DFT results

## gas-phase reaction RuO4 + SiCl(OSiH3)3 → RuO3(OSi(OSiH3)3)Cl, second reactant: a molecular model of a chloride; surface modeled: silica
PBE0-D3(BJ)//ωB97X-D3(BJ) results
remark: not checked against measurements; a species has a lower, rearranged form
reaction enthalpy ΔH_r (298 K): 82.1 kJ/mol

## gas-phase reaction Nb(CH3O)5 → Nb(CH3O)4 + CH3O
CCSD(T)//PBE0-D3(BJ) results
remark: not checked against measurements
heat of reaction, ΔH, at 298 K: 388.0 kJ/mol

## gas-phase reaction Rh(thd)(CO)2 + H2 → RhH(CO)2 + Hthd, thd: 2,2,6,6-tetramethyl-3,5-heptanedionato
r2SCAN-D4//PBE0-D3(BJ) results
remark: not checked against measurements
ΔrH(298 K): 159.8 kJ/mol

## gas-phase reaction TiCl3(NEtMe) → TiHCl3 + MeN=CHMe
PBE0-D3(BJ) results
remark: not checked against measurements
ΔrH(298 K): 227.3 kJ/mol
reaction entropy ΔS_r (298 K, 1 bar): 167 J/(mol K)

## gas-phase ligand exchange SiH(N(CH3)2)3 + Al(CH3)3 → Si(CH3)(N(CH3)2)3 + AlH(CH3)2
PBE0-D3(BJ)//ωB97X-D3(BJ) results
remark: not checked against measurements
reaction enthalpy ΔH_r (298 K): -1.5 kJ/mol

## gas-phase reaction SnMe3(NHiPr) → SnMe3(NH2) + propene
CCSD(T)//PBE0-D3(BJ) results
remark: not checked against measurements
ΔrH(298 K): 64.4 kJ/mol

## the gas-phase reaction NbF5 + H2 → NbHF4 + HF
r2SCAN-D4//PBE0-D3(BJ) results
remark: not checked against measurements
ΔrH(298 K): 168.7 kJ/mol

## the gas-phase reaction WOI2 → WI2 + O
ωB97M-V//PBE0-D3(BJ) results
remark: not checked against measurements
heat of reaction, ΔH, at 298 K: 720.8 kJ/mol

## gas-phase reaction SbH2(NHtBu) → SbH2(NH2) + Me2C=CH2
ωB97M-V//PBE0-D3(BJ) results
remark: not checked against measurements
ΔrH(298 K): 64.8 kJ/mol
Gibbs free energy of reaction at 298 K and 1 bar: 10 kJ/mol
Gibbs free energy of reaction at 500 K and 1 bar: -27 kJ/mol
Gibbs free energy of reaction at 700 K and 1 bar: -64 kJ/mol

## gas-phase reaction Ni(tmeda)Cl2 → Ni(CH3N(CH2)CH2CH2N(CH3)CH3)Cl + HCl, tmeda: tetramethylethylenediamine
PBE0-D3(BJ) results
remark: not checked against measurements; a ground state's spin is unsure
heat of reaction, ΔH, at 298 K: 238.4 kJ/mol
reaction entropy ΔS at T = 298 K and p = 1 bar: 152 J/(mol K)

## gas-phase reaction MoF6 + Si(NH2)4 → Mo(NHSi(NH2)3)F5 + HF, second reactant: a molecular model of an amino group; surface modeled: silicon nitride
r2SCAN-D4//ωB97X-D3(BJ) results
remark: not checked against measurements
reaction enthalpy ΔH_r (298 K): 19.0 kJ/mol

## gas-phase reaction Al(N(CH3)2)Cl2 → Al(CH3NCH2)Cl2 + H
PBE0-D3(BJ) results
remark: not checked against measurements
heat of reaction, ΔH, at 298 K: 369.9 kJ/mol
reaction entropy ΔS at T = 298 K and p = 1 bar: 142 J/(mol K)